Computed values

## HfSb2(1 1 1) slab (P4/nmm)
r²SCAN+rVV10 results
work function: 4.56 eV

## NdSm2Ta3O12(0 1 0) slab (C2/c), against: SiC
HSE06, as a correction to r²SCAN results
remark: 4f levels left out
ionisation energy by HSE06: 8.28 eV
electron affinity by HSE06: 2.62 eV